crystal	symmetry	system	method	κ<sub>L</sub> along c at 300 K (r2SCAN-BTE) [W m-1 K-1]
trigonal Al<sub>7</sub>Sn<sub>2</sub>GeSiSb<sub>7</sub>	P3m1	temperature: 300	r²SCAN+rVV10	27.27